Calculated properties

r2SCAN+rVV10 gives TiWO₄ (C2/m, No. 12) a formation energy of -2.74 eV/atom.